* Ca$_{2}$In$_{3}$GaTe$_{8}$ in Pm: DFT (r2SCAN) average distance from the In site to its 4 nearest neighbors 2.819 Å
* In$_{4}$SeS$_{3}$ in Cm: r²SCAN+D3(BJ) average distance from the In site to its 4 nearest neighbors 2.612 Å
* indium sulfide bromide (InSBr) in C2/m: HSE06+D3 average distance from the In site to its 4 nearest neighbors 2.529 Å
* BaInGe in Pnma: DFT (r2SCAN) (remark: doubtful) average distance from the In site to its 4 nearest neighbors 2.966 Å
* In3PAsSb in Cm: DFT (r2SCAN) average distance from the In site to its 4 nearest neighbors 2.682 Å
* InSn$_{3}$C$_{3}$N in Pm: hybrid DFT (HSE06) average distance from the In site to its 4 nearest neighbors 2.221 Å
* AgHg$_{2}$InSe$_{3}$S in Cm: DFT (r2SCAN) average distance from the In site to its 4 nearest neighbors 2.580 Å